Simulation summary

At the r2SCAN+rVV10 level, P63/mmc PtSn(10-10) on F-43m Li2AgSb(110) (remark: this method failed a lab check: work of separation) shows a work of interfacial separation of 1.19 J/m².
At the r2SCAN+rVV10 level, a tetragonal SnO2(101)/trigonal Mg3Sb2(10-11) junction, lattice match 4 shows a work of interfacial separation of 1.32 J/m², a d_min (film–substrate) of 1.98 angstrom and an interfacial dipole of 1.16 eV.
According to r2SCAN+rVV10, a cubic ZnSe(110)/cubic LaP(100) junction has a work of interfacial separation of 0.580 J/m², a d_min (film–substrate) of 2.43 angstrom and an interfacial dipole of 1.28 eV.
At the r2SCAN+rVV10 level, a MgCu2-type NdPt2(111)/hexagonal WC(10-10) junction shows a work of interfacial separation of 3.57 J/m², a d_min (film–substrate) of 2.04 angstrom and a contact potential across the interface of -1.86 eV.
At the r2SCAN+rVV10 level, a hexagonal Mg(0001)/hexagonal NbN(10-10) junction, lattice match 4 shows a work of interfacial separation of 1.83 J/m², a d_min (film–substrate) of 2.06 angstrom and a contact potential across the interface of -1.68 eV.
At the r2SCAN+rVV10 level, a tetragonal RbAgO(100)/cubic InP(110) junction shows a work of interfacial separation of 0.653 J/m², a d_min (film–substrate) of 2.10 angstrom and an interfacial dipole of -2.32 eV.
At the r2SCAN+rVV10 level, a cubic Ir(110)/monoclinic As2Te3(100) junction (remark: this method failed a lab check: work of separation) shows a work of interfacial separation of 2.96 J/m².
At the r2SCAN+rVV10 level, a hexagonal Ti2GaC(10-10)/zinc-blende BN(110) junction (remark: this method failed a lab check: work of separation) shows a work of interfacial separation of 1.25 J/m².
According to r2SCAN+rVV10, Fm-3m TiN(100) on Cmcm BaZnOS(010) (remark: this method failed a lab check: work of separation) has a work of interfacial separation of 0.550 J/m².
According to r2SCAN+rVV10, Fd-3m LaMg2(111) on P-31m Ta2N(0001) has a work of interfacial separation of 2.83 J/m², a d_min (film–substrate) of 2.11 angstrom and a contact potential across the interface of -0.967 eV.
According to r2SCAN+rVV10, Cmcm Sr3Sn2O7(100) on Pm-3m PbTiO3(100) has a work of interfacial separation of 2.94 J/m², a d_min (film–substrate) of 1.94 angstrom and an interfacial dipole of -2.43 eV.
At the r2SCAN+rVV10 level, a cubic BaZrO3(100)/cubic AlAs(110) junction shows a work of interfacial separation of 1.06 J/m², a d_min (film–substrate) of 1.79 angstrom and an interfacial dipole of -1.84 eV.
At the r2SCAN+rVV10 level, a tetragonal SrAu2O4(110)/high-temperature hexagonal BaAl2O4(0001) junction, lattice match 2 shows a work of interfacial separation of 1.88 J/m², a d_min (film–substrate) of 1.77 angstrom and an interfacial dipole of 0.843 eV.
According to r2SCAN+rVV10, an orthorhombic CaCl2(100)/hexagonal MoSe2(0001) junction has a work of interfacial separation of 0.134 J/m², a d_min (film–substrate) of 3.36 angstrom and an interfacial dipole of 0.206 eV.
According to r2SCAN+rVV10, a trigonal PtSe2(0001)/tetragonal BaO2(001) junction (remark: this method failed a lab check: work of separation) has a work of interfacial separation of 0.379 J/m².
According to r2SCAN+rVV10, Fm-3m Pt(100) on Pm-3m KTaO3(100) (remark: this method failed a lab check: work of separation) has a work of interfacial separation of 0.649 J/m².